* Sr4Bi2S (strontium bismuth sulfide) (I4/mmm): DFT (PBEsol) cell volume per atom 36.7 A^3/atom
* CoNi2B (cobalt nickel boride) (P1): r2SCAN meta-GGA cell volume per atom 9.2 A^3/atom
* Rh-Pd compound Rh4Pd (Immm): PET-OMat-S (machine-learned potential) cell volume per atom 14.3 A^3/atom
* Sn2HgSeTe2 (C2): DFT (PBEsol) cell volume per atom 28.1 A^3/atom